Simulation summary

According to MACE-MPA-0 (machine-learned potential), SrCd2As2 [P-3m1] has a C44 of 22.94 GPa, a Poisson's ratio (Hill) of 0.276, a v_L (polycrystal) of 3.766 km/s, a transverse wave speed c_T in a polycrystalline solid of 2.094 km/s and a Θ_D (elastic) of 233.0 K.
At the PET-OMat-S+D3(BJ) (machine-learned potential) level, Al3Se2S [P3m1, trigonal] shows a C44 of 9.00 GPa and a Poisson's ratio (Hill) of 0.248.
At the GFN1-xTB (tight binding) level, Ag7Cu [I4/mmm] shows a C44 of 28.96 GPa, a Poisson's ratio (Hill) of 0.405, a v_L (polycrystal) of 3.878 km/s, a transverse wave speed c_T in a polycrystalline solid of 1.553 km/s and a Θ_D (elastic) of 198.7 K.
At the DFT-PBEsol level, Sr4Te3 [R-3m, rhombohedral] shows a C44 of 15.24 GPa, a Poisson's ratio (Hill) of 0.275, a v_L (polycrystal) of 3.254 km/s, a transverse wave speed c_T in a polycrystalline solid of 1.813 km/s and a Θ_D (elastic) of 176.4 K.
At the PET-OMAD-S (machine-learned potential) level, BAl2N2As [P3m1, trigonal] shows a C44 of 77.07 GPa, a Poisson's ratio (Hill) of 0.244, a v_L (polycrystal) of 8.599 km/s, a transverse wave speed c_T in a polycrystalline solid of 5.002 km/s and a Θ_D (elastic) of 728.0 K.
According to SevenNet-0 (machine-learned potential), K2ZnH4 [I4/mmm, tetragonal] has a C44 of 19.40 GPa, a Poisson's ratio (Hill) of 0.259, a v_L (polycrystal) of 4.394 km/s, a transverse wave speed c_T in a polycrystalline solid of 2.507 km/s and a Θ_D (elastic) of 339.6 K.
At the PET-OMat-S (machine-learned potential) level, Ta4RuCo4Ni [P4/mmm, tetragonal] shows a C44 of 73.96 GPa, a Poisson's ratio (Hill) of 0.371, a v_L (polycrystal) of 4.649 km/s, a transverse wave speed c_T in a polycrystalline solid of 2.106 km/s and a Θ_D (elastic) of 293.2 K.
At the PET-OMAD-S (machine-learned potential) level, Al2LaSi2 [P4/mmm, tetragonal] shows a C44 of 43.42 GPa, a Poisson's ratio (Hill) of 0.300, a v_L (polycrystal) of 5.579 km/s, a transverse wave speed c_T in a polycrystalline solid of 2.984 km/s and a Θ_D (elastic) of 373.7 K.
According to PET-MAD-S 1.6 (machine-learned potential), MoTiCSi [R3m, rhombohedral] has a C44 of 115.6 GPa, a Poisson's ratio (Hill) of 0.266, a v_L (polycrystal) of 7.255 km/s, a transverse wave speed c_T in a polycrystalline solid of 4.098 km/s and a Θ_D (elastic) of 579.3 K.
According to rigid-ion Morse (force field), ZrSn2O6 [P-31m, trigonal] has a C44 of 159.0 GPa, a Poisson's ratio (Hill) of 0.269, a v_L (polycrystal) of 7.706 km/s, a transverse wave speed c_T in a polycrystalline solid of 4.330 km/s and a Θ_D (elastic) of 625.3 K.
According to MACE-MPA-0 (machine-learned potential), La2Pd4P3 [I-4m2] has a C44 of 31.77 GPa, a Poisson's ratio (Hill) of 0.350, a v_L (polycrystal) of 4.546 km/s, a transverse wave speed c_T in a polycrystalline solid of 2.184 km/s and a Θ_D (elastic) of 273.5 K.
According to PET-OMat-S (machine-learned potential), Y2CuZn4Ga3 [P-4m2, tetragonal] has a C44 of 37.96 GPa, a Poisson's ratio (Hill) of 0.323, a v_L (polycrystal) of 4.300 km/s, a transverse wave speed c_T in a polycrystalline solid of 2.198 km/s and a Θ_D (elastic) of 279.3 K.
At the PET-OMat-S (machine-learned potential) level, Hf2Co2Cu [P4/mbm, tetragonal] (on the lattice of Hf2Co2Au) shows a C44 of 57.63 GPa, a Poisson's ratio (Hill) of 0.363, a v_L (polycrystal) of 3.886 km/s, a transverse wave speed c_T in a polycrystalline solid of 1.803 km/s and a Θ_D (elastic) of 240.3 K.
According to MACE-MPA-0 (machine-learned potential), PbMg4SSe4 [R3m, rhombohedral] has a C44 of 38.41 GPa, a Poisson's ratio (Hill) of 0.254, a v_L (polycrystal) of 4.625 km/s, a transverse wave speed c_T in a polycrystalline solid of 2.654 km/s and a Θ_D (elastic) of 313.2 K.
According to PET-OMat-S (machine-learned potential), Ti3Ru5 [P4/mmm] has a C44 of 88.55 GPa, a Poisson's ratio (Hill) of 0.316, a v_L (polycrystal) of 6.006 km/s, a transverse wave speed c_T in a polycrystalline solid of 3.114 km/s and a Θ_D (elastic) of 425.1 K.
According to PET-OMat-S (machine-learned potential), Co2Pt3Cu2 [R3m, rhombohedral] has a C44 of 61.67 GPa, a Poisson's ratio (Hill) of 0.311, a v_L (polycrystal) of 4.502 km/s, a transverse wave speed c_T in a polycrystalline solid of 2.358 km/s and a Θ_D (elastic) of 329.9 K.
At the MACE-MPA-0 (machine-learned potential) level, Cr2Ru [P-3m1] shows a C44 of 77.85 GPa, a Poisson's ratio (Hill) of 0.314, a v_L (polycrystal) of 5.945 km/s, a transverse wave speed c_T in a polycrystalline solid of 3.099 km/s and a Θ_D (elastic) of 441.9 K.
According to MACE-MPA-0 (machine-learned potential), CsYCdCl6 [P312, trigonal] has a C44 of 3.85 GPa, a Poisson's ratio (Hill) of 0.282, a v_L (polycrystal) of 2.427 km/s, a transverse wave speed c_T in a polycrystalline solid of 1.338 km/s and a Θ_D (elastic) of 132.7 K.
At the PET-OMat-S (machine-learned potential) level, Fe6IrGa [R-3m] shows a C44 of 54.05 GPa, a Poisson's ratio (Hill) of 0.303, a v_L (polycrystal) of 4.770 km/s, a transverse wave speed c_T in a polycrystalline solid of 2.537 km/s and a Θ_D (elastic) of 364.9 K.
At the PET-OMat-S (machine-learned potential) level, ScP [P63/mmc, hexagonal] shows a C44 of 73.60 GPa, a Poisson's ratio (Hill) of 0.227, a v_L (polycrystal) of 7.484 km/s, a transverse wave speed c_T in a polycrystalline solid of 4.449 km/s and a Θ_D (elastic) of 545.7 K.
At the SevenNet-0 (machine-learned potential) level, In2Ga5As5Sb2 [R3m] shows a C44 of 17.70 GPa, a Poisson's ratio (Hill) of 0.317, a hardness (Vickers, empirical estimate) of 2.960 GPa, a v_L (polycrystal) of 3.744 km/s, a transverse wave speed c_T in a polycrystalline solid of 1.939 km/s and a Θ_D (elastic) of 214.8 K.
At the MACE-MPA-0 (machine-learned potential) level, La2HfN2S2 [I4/mmm, tetragonal] shows a C44 of 36.33 GPa, a Poisson's ratio (Hill) of 0.265, a v_L (polycrystal) of 4.982 km/s, a transverse wave speed c_T in a polycrystalline solid of 2.818 km/s and a Θ_D (elastic) of 351.0 K.
According to DFT (LDA), Na2LiMnH6 [P-3m1, trigonal] has a C44 of 5.22 GPa, a maximum site-projected spin moment of 1.629 Bohr magnetons, a Poisson's ratio (Hill) of 0.234, a v_L (polycrystal) of 4.622 km/s, a transverse wave speed c_T in a polycrystalline solid of 2.723 km/s and a Θ_D (elastic) of 410.4 K.
At the DFT-PBEsol level, CdAlAsTe [R3m, rhombohedral] (on the lattice of CdAlSbTe) shows a C44 of 20.14 GPa, a Poisson's ratio (Hill) of 0.204, a v_L (polycrystal) of 3.579 km/s, a transverse wave speed c_T in a polycrystalline solid of 2.182 km/s and a Θ_D (elastic) of 227.2 K.